Calculated properties

Formula & Space group & Case & Method & Remark & Surface formation energy [J m⁻²] \\
\hline
hexagonal intermetallic Nb$_2$RhAl$_3$ & P6$_3$/mmc, no. 194 & (10$\bar{1}$0) facet, 13.5 Å film & r²SCAN+SOC & - & 1.99 \\
GaAl4N5 & I-4 & (100) surface, 13.9 Å film & PBEsol & - & 4.13 \\
hexagonal intermetallic Y$_3$Pd$_2$Sn$_3$ & P$\bar{6}$2m, no. 189 & (10$\bar{1}$0) facet, 6.5 Å film & r²SCAN+SOC & doubtful: it includes the strain energy of another functional's geometry & 1.34 \\
tetragonal intermetallic Sc$_5$Ag$_4$Al & P4/mmm, no. 123 & (110) facet, 4.8 Å film & PET-MAD-S 1.6 (machine-learned potential) & - & 1.28 \\